crystal	space group	system	functional	remark	surface energy [J/m²]	measured
TiS	I41md	(110) face, slab thickness = 11.3 Å	rev-vdW-DF2	doubtful: it includes the strain energy of another functional's geometry	1.76	-
Ta4WMo5	P4/mmm	(110) surface, 9.0 Å film	EAM (force field)	-	2.20	-
Ru2CoNiAl4	I4/mmm	(100) surface, 4.2 Å film	HISS	doubtful: it includes the strain energy of another functional's geometry	2.57	-
SrSeO3	Pnma	(100) face, slab thickness = 18.7 Å	r²SCAN+D3(BJ)-ATM	-	0.45	-
K2HSBr	P21/m	(010) surface, 14.4 Å film	mBEEF	doubtful: it includes the strain energy of another functional's geometry	0.26	-
Ta	Im-3m	(311) face, slab thickness = 4.5 Å	DFT-PBEsol	-	2.99	Ta (bcc, Im-3m): mean surface energy = 2.8 J/m²
Ta2Sn	I4/mmm	(110) face, slab thickness = 10.0 Å	PET-OMAD-S (machine-learned potential)	-	1.80	-
Ti5Mo	P-1	(001) face, slab thickness = 13.2 Å	MACE-MPA-0 (machine-learned potential)	-	1.71	-
MgPt5Ag2	I4/mmm	(100) surface, 7.9 Å film	vdW-DF3-opt1	doubtful: it includes the strain energy of another functional's geometry	1.91	-
CuSnSb	P3m1	(11-20) surface, 6.1 Å film	DFT-HSE06	doubtful: it includes the strain energy of another functional's geometry	0.37	-
Ir5Rh4	I4/mmm	(001) face, slab thickness = 7.6 Å	vdW-DF	doubtful: it includes the strain energy of another functional's geometry	2.61	-
La5NS4	I4/mmm	(110) face, slab thickness = 8.6 Å	DFT-PBEsol	-	0.55	-
CsTbS2	R-3m	(11-20) face, slab thickness = 8.1 Å	DFT-PBEsol	-	0.57	-
TaSn2	Fddd	(100) surface, 4.2 Å film	PET-MAD-S 1.6 (machine-learned potential)	-	1.35	-
TaNbP2	Pc	(010) face, slab thickness = 9.4 Å	DFT-PBEsol	-	2.62	-
Au3Ag3Al2	P-62m	(10-10) face, slab thickness = 18.8 Å	DFT-PBEsol	-	1.22	-